DFT results

[r2SCAN meta-GGA] BiNa2KF6 (space group R3): magnetic moment = 0.00 μB per atom
[r2SCAN meta-GGA] NiCaSi3 (space group I4mm): density = 3.82 g/cm³, energy above competing phases = 13 meV/atom, cohesive energy = 4.64 eV/atom, states at Fermi level = 0.27 per eV per atom
[r2SCAN meta-GGA] KHoTi2O6 (space group C2/m): density = 5.76 g/cm³, energy above competing phases = 20 meV/atom
[rev-vdW-DF2] thorium oxytelluride (ThOTe) (space group P4/nmm): density = 9.63 g/cm³; vs measured: density 9.72 g/cm³ (PbFCl type, X-ray density, X-ray diffraction)
[r2SCAN meta-GGA] MoVNaO6 (space group P3), ISPIN = 1: density = 3.84 g/cm³, cohesive energy = 5.45 eV/atom
[Boltzmann equation in PET-OMat, on a structure that the potential relaxed and DFT didn't, with Si's mass set to 72.6] Ho2Si2O7 (space group P21/c), temperature: 300, mass of: Si, mass: 72.6: share of the lattice thermal conductivity that is tunnelling between modes at 300 K by the Boltzmann equation in a learned potential, with one element's mass changed = 15 %, share of the heat-carrying phonons' scattering that is by four-phonon collisions at 300 K by the Boltzmann equation in a learned potential, with one element's mass changed = 3 %, free path beyond which half of the heat is carried at 300 K by the Boltzmann equation in a learned potential, with one element's mass changed = 21.7 nm
[r2SCAN+rVV10] ZrScTe2 (space group P-3m1): density = 6.65 g/cm³, cohesive energy = 4.93 eV/atom, states at Fermi level = 0.832 per eV per atom
[r2SCAN+rVV10] Ca2AsCl (space group R-3m): magnetic moment = 0.00 μB per atom
[r2SCAN+rVV10] Tl2TeCl6 (space group Fm-3m): electron effective mass = 0.54 electron masses
[a fit to the RPA's screening (on r2SCAN's bands)] BiAuBa2 (space group Fm-3m): inverse range of the screening = 1.15 Å⁻¹
[r2SCAN meta-GGA] trimolybdenum phosphide (Mo3P) (space group I-42m): magnetic moment = 0.00 μB per atom
[optB86b-vdW] KHgSb (space group P63/mmc): density = 5.90 g/cm³, energy above competing phases = -25 meV/atom, states at Fermi level = 0.04 per eV per atom